Computed values

crystal, space group, case, theory, remark, formation enthalpy [eV]
YCu2Zn, Pnma, "neutral copper monovacancy (V_{Cu}) (9-fold site), 32-atom host supercell, chemical potentials taken from the elemental phases", LDA, doubtful: it includes the strain energy of another functional's geometry, 0.93
TaNb2WS8, P-6m2, "neutral sulfur monovacancy (V_{S}) (site 3 of 4), 48-atom host supercell, chemical potentials taken from the elemental phases", HSE06+D3(BJ), doubtful: it includes the strain energy of another functional's geometry, 2.74